We ran r2SCAN+rVV10 on a gain peak (mostly the twist of CH2 bonded to C and N) in the infrared difference spectrum (after less before, reacting groups only, field normal to the surface, 20 cm-1 line width) of the step O-H* + Hf(NEtMe)4 → O-Hf(NEtMe)3* + HNEtMe on Si(100)-(2×1) surface made up of H–Si–Si–OH dimers with all OH groups on one side of the row (supercell cross-section 1.2 nm²) (remark: not checked against measurements; this method's intensities are noisy on Si and Ge, and weak ones by twofold or more; the product may have lower forms) and found that its increase in I_IR per cell, reported as one line of the same peak amplitude is 7.6 km/mol.
We ran LAK on r2SCAN geometries on a Ga atom (bonded to 5 O at 1.83 to 2.00 Å) in amorphous phase of In-Ga-Zn-O with 2:1:1 cation stoichiometry (non-defective cell, melt-quench realization 4) (remark: such values missed their lab check; a learned potential made the glass; the sign means little, as η is near 1) and found that its ⁷¹Ga quadrupole coupling C_Q (eQV_zz/h) is 12.5 MHz.
We ran r2SCAN-D4//PBE0-D3(BJ) on the gas-phase reaction NbCl5(py) → NbCl5 + pyridine (py: pyridine) (remark: not checked against measurements) and found that its bond dissociation enthalpy, ΔH_298 is 104.7 kJ/mol.
We ran r2SCAN ΔSCF on r2SCAN+rVV10 geometries on a Cl atom (bonded to Zr of the surface; accepting an H bond from O; one of 2 alike) of reacted SiH2Cl2 (split into SiH2 (on O) and 2 × Cl (on Zr)) on hydroxylated monoclinic ZrO2(-111), with 4.5 bridging OH per nm² (coverage 0.75 per nm²) (remark: not checked against measurements; other products may be lower) and found that its Cl 2p3/2 binding energy shift relative to Cl bonded to Si in gas-phase SiH2Cl2 is -4.21 eV, its Cl 2p3/2 BE shift, initial-state part (reference: Cl bonded to Si in gas-phase SiH2Cl2) is -2.40 eV and its final-state term of ΔBE(Cl 2p3/2) vs. gas-phase SiH2Cl2 (reference Cl bonded to Si) is -1.81 eV.
When the gas-phase complex formed between WCl5 and cyclic OSiH2OSiH2 before they react to yield W(OSiH2OSiH2Cl)Cl4 (doublet; second reactant: a molecular model of a siloxane ring of two Si; surface modeled: silica) is calculated with ωB97X-D3(BJ), the r_W–Cl (bond cleaved in the reaction) is 2.33 Å, the Mayer bond order of the reaction's scissile W–Cl bond is 0.97, the r_Si–O (bond cleaved in the reaction) is 1.72 Å, the Mayer bond order of the reaction's scissile Si–O bond is 0.80, the W–O distance (bond formed in the reaction) is 2.10 Å and the Mayer bond order of the new W–O bond made by the reaction is 0.41.
When the polar Pca2₁ phase of ZrO2 with 6.25 cat.% Y and 6.25 cat.% Nb (polar-phase (001) in-plane lattice, ε_∥ = 0%, this phase in its lowest-energy epitaxial orientation, single quasirandom Zr28Y2Nb2O64 supercell) is calculated with PBEsol (remark: not checked against measurements), the min(a_pc, b_pc, c_pc) is 5.059 Å, the intermediate pseudocubic lattice constant is 5.079 Å and the maximum pseudocubic lattice parameter is 5.262 Å.
We ran transition-state theory on RPBE//r2SCAN+rVV10 on the etch step (*O)3Si(OCH3) + HF(g) → (*O)3SiF + CH3OH(g) (HF replacing OCH3) on α-cristobalite SiO2(101) surface with 4.9 single silanols/nm² (supercell cross-section 1.63 nm²) (remark: r2SCAN+rVV10 missed its lab check on barriers) and found that its log10 of the elementary-step rate per free surface site in s⁻¹ from the gas at p = 1 Torr and T = 250 °C is -7.8, its log10 of the elementary-step rate per free surface site in s⁻¹ from the gas at p = 1 Torr and T = 600 °C is -3.8, its log10 of the elementary-step rate constant in s⁻¹ from the adsorbed state at T = 25 °C is -11.1, its log10 of the elementary-step rate constant in s⁻¹ from the adsorbed state at T = 250 °C is -1.1 and its log10 of the elementary-step rate constant in s⁻¹ from the adsorbed state at T = 600 °C is 4.3.
We ran transition-state theory with Eckart tunneling on ωB97M-V//ωB97X-D3(BJ) on the gas-phase oxidative addition Ir(acac)(CO)2 + N2H4 → Ir(acac)(NH2)2(CO)2 (acac: acetylacetonate) (remark: this method missed its lab check on rates; spin-contaminated; may be far slower at low pressure) and found that its base-10 logarithm of the high-pressure-limit probability of reaction per collision at 100 °C is -34.5, its base-10 logarithm of the high-pressure-limit probability of reaction per collision at 200 °C is -28.3, its base-10 logarithm of the high-pressure-limit probability of reaction per collision at 300 °C is -24.2 and its base-10 logarithm of the high-pressure-limit probability of reaction per collision at 400 °C is -21.3.
When the polar Pca2₁ phase of ZrO2 with 12.5 cat.% In and 12.5 cat.% Nb (stress-free, Zr24In4Nb4O64 SQS supercell, one configuration) is calculated with HSE06 (remark: not checked against measurements), the Hill average of the bulk modulus, K_H is 152 GPa and the shear modulus (Voigt–Reuss–Hill average) is 92 GPa.
When the bond scission of adsorbed CH3CH(CH3)NC(CH3)NC(CH3)2O that gives CH3CH(CH3)NC(CH3)NC(CH3)CH3* and O* on copper (111) is calculated with optB88-vdW//rev-vdW-DF2 (remark: the same calculation in rev-vdW-DF2 missed its lab check; the top lies below the separated reactants or products), the reaction barrier measured from the adsorbed reactant is 0.83 eV.
We ran HSE06//r2SCAN+rVV10 on the reaction O(surface) + F2(g) → 2 F(surface) + 1/2 O2(g) on initially bare (110) surface of rutile TiO2 after exchanging 2.6 oxygen atoms per square nanometer for 2 fluorine atoms apiece (1.15 nm^2 surface supercell) (remark: not checked against measurements; sensitive to the slab's thickness) and found that its coverage-averaged reaction energy, 0 → this coverage is -4.79 eV.
When C migration by the vacancy mechanism in wurtzite ZnO (P63mc) (path: the lowest for long-range travel, on O's site, paired with a vacancy of O, charge 0) is calculated with r2SCAN (remark: a rival form or path lies close; not checked against measurements), the E_m(ΔV/V_0 = -1.5%, hydrostatic strain) is 1.901 eV, the E_m(ΔV/V_0 = +1.5%, hydrostatic strain) is 1.776 eV, the diffusion barrier at -2% equibiaxial strain in the (001) plane is 1.659 eV, the diffusion barrier at +2% equibiaxial strain in the (001) plane is 1.974 eV, the diffusion barrier for the most favourable orientation under uniaxial [100] loading, strain -1% is 1.758 eV and the diffusion barrier for the most favourable orientation under uniaxial [100] loading, strain +1% is 1.799 eV.